DFT results

Compound; Symmetry; Method; ΔEg (smallest vertical gap minus band gap, HSE06 with SOC) [eV]; Spin–orbit lowering of the HSE06 gap Eg [eV]
bismuth magnesium titanate; R3; HSE06 with spin-orbit coupling; 0.07; 0.36